DFT results

| formula | case | method | result |
|---|---|---|---|
| gaseous SeF2 | name: selenium difluoride | ωB97X-D3(BJ) | Se-F distance (center to ligand) 1.732 Å; F-Se-F angle 96 degrees |
| gaseous SeF6 | name: selenium hexafluoride | ωB97X-D3(BJ) | Se-F distance (center to ligand) 1.691 Å; smallest F-Se-F angle 90 degrees; largest F-Se-F angle 180 degrees |